MgO in Fm-3m, vacancy of Mg, charge 0, spin 1, about D4h symmetry; HSE06 (remark: HSE06, which gave the structure, may spread the hole too far); total magnesium spin population: -0.03 electrons; total oxygen spin population: 2.03 electrons
β-trisilicon tetranitride, Mg replacing Si, spin-1/2 center with charge -1, near-Cs symmetry; PBEsol on HSE06 geometries; total magnesium spin population: 0.00 electrons; total nitrogen spin population: 0.98 electrons; total silicon spin population: 0.02 electrons
anatase titanium(IV) oxide, Mg replacing Ti, spin-1/2 center with charge -1 and roughly C_2v symmetry; r²SCAN on HSE06 geometries (remark: this charge is never the stable one); total magnesium spin population: 0.00 electrons; total oxygen spin population: 1.06 electrons; total titanium spin population: -0.06 electrons
alpha-quartz silicon(IV) oxide, Mg replacing Si, spin-1/2 center with charge -1 and roughly C1 symmetry; r²SCAN on HSE06 geometries (remark: HSE06, which gave the structure, may spread the hole too far); total magnesium spin population: -0.01 electrons; total oxygen spin population: 1.01 electrons; total silicon spin population: -0.01 electrons
cassiterite (tin(IV) oxide), Mg replacing Sn, spin-3/2 center with charge +1, near-Cs symmetry; HSE06 (remark: a lower, rearranged state exists; the ground state is unsure); total magnesium spin population: -0.01 electrons; total oxygen spin population: 3.06 electrons; total tin spin population: -0.04 electrons